{"formula": "Cd2Mg2AsSe2I", "sg": "P1, No. 1", "xc": "r²SCAN", "volume per atom [Å3/atom]": 29.8}
{"formula": "Zr2AuAg", "sg": "P4mm", "xc": "PBEsol", "volume per atom [Å3/atom]": 19.3}